Simulation summary

Q: What does HISS give for NaSnBr3 in Cmc21?
A: The theoretical Eg^dir is 3.406 eV and the direction-averaged hole mass mh (harmonic mean) is 1.208 m0.